Computed values

## (100)-oriented ordered CdS0.4Se0.6 surface in Imm2, 6.3 Å slab
DFT-LDA results
ionization potential: 5.96 eV

## Pd2In3 intermetallic in P-3m1
DFT-LDA results
density of states within about 0.4 eV of the Fermi level: 0.285 states/eV per atom

## palladium silver fluoride PdAg2F6 in P-31m, neutral vacancy on the fluorine sublattice, 27-atom supercell
SCAN results
calculated widest gap near the Fermi level: 0.699 eV
calculated gap between filled and empty levels: 0.699 eV

## magnesium platinum palladium germanide MgPtPdGe in F-43m, (110) face, 8.8 Å slab
GGA-PBEsol results
work function: 4.37 eV

## MgCN2 in P63/mmc
HSEsol results
calculated smallest direct gap: 5.351 eV

## Rb2Hg4ScAlTe8 in P222
HSE results
volume: 39.9 Å³ per atom

## (100)-oriented CaInO2Cl surface in C2/m, 10.8 Å slab
HSE results
electron affinity: 3.95 eV

## hafnium cobalt nickel silicide Hf3Co2Ni2Si5 in Pmm2, neutral vacancy on the hafnium sublattice (site 2 of 2), 24-atom supercell
HSEsol results
density of states within about 0.4 eV of the Fermi level: 0.321 states/eV per atom
spin polarisation near the Fermi level: 1.63 %
net spin moment of the cell: 2.955 μB
largest spin moment on one atom: 1.845 μB

## ScAl2B3N6 in Cm
MACE-MPA-0+D3(BJ) (machine-learned potential) results
bulk modulus: 221 GPa

## Cs4Au2AsSb in Amm2, neutral As-on-Sb antisite, 32-atom cell, from the pure elements
GGA-PBEsol results
defect formation energy: 0.08 eV

## yttrium boride YB6 in Pm-3m, phosphorus substituting for boron, 1/48 substitution
HSE results
density of states within about 0.4 eV of the Fermi level: 0.115 states/eV per atom

## K2FeO6I in Fm-3m, neutral vacancy on the iron sublattice, 40-atom supercell, referenced to the pure elements
r2SCAN-L results
remark: not the ground state; doubtful: it includes the strain energy of another functional's geometry
defect formation energy: 5.57 eV